Er2GaNi2 [Immm] by r²SCAN -> shear modulus 40.7 GPa, E-modulus 108 GPa, Poisson ratio (ν) 0.33, ρ 9.81 g/cc, incompressibility K 104 GPa, universal anisotropy 0.68
Cs2KPdF6 [I4/mmm] by r²SCAN -> Vzz at the Cs nucleus 2.40 ×10²¹ V/m², Cs quadrupolar asymmetry parameter ηQ 0.00, Cs quadrupolar coupling constant CQ (absolute value) 0.199 MHz, highest ν_NQR(Cs) 0.043 MHz, Vzz at the K nucleus -1.13 ×10²¹ V/m², K quadrupolar asymmetry parameter ηQ 0.00
CaIrO6Sr2 [I4/m] by HSE -> calculated VBM–CBM gap 1.73 eV
Ca4Te3 [R-3m] by r2SCAN+rVV10 -> density of states at the Fermi level 0.14 per eV per atom
Er2(C2O4)(HPO3)2·4H2O [P-1] by r2SCAN shifted to the HSE06 gap -> long-wavelength refractive index 1.60, high-frequency relative permittivity 2.56, real part of the complex refractive index at 589 nm 1.61, birefringence Δn at long wavelengths 0.104, birefringence at 589 nm 0.111, Abbe number 64
Hg2LiS4Tl [I-42m] by r2SCAN+rVV10 -> 11 component of the elastic stiffness tensor in Voigt notation 55.1 GPa, 12 component of the elastic stiffness tensor in Voigt notation 43.3 GPa, 13 component of the elastic stiffness tensor in Voigt notation 43.4 GPa, 33 component of the elastic stiffness tensor in Voigt notation 60.1 GPa, 44 component of the elastic stiffness tensor in Voigt notation 21.3 GPa, 66 component of the elastic stiffness tensor in Voigt notation 20.7 GPa
In2Na2S6Si [Cc] by r²SCAN -> ∂Eg/∂p 12.3 meV/GPa, calculated V(dE_g/dV) -0.29 eV, calculated derivative of the smallest direct gap with respect to ln V -0.29 eV, incompressibility K 23.8 GPa
AgAl3La2Pt4 [P-4m2] by r²SCAN -> density of states at the Fermi level with spin-orbit coupling 0.55 per eV per atom